Computed values

InNbO4 (P2/c), +2% biaxial strain in the (001) plane, other dimensions held
functional: AM05
theoretical smallest direct gap: 3.141 eV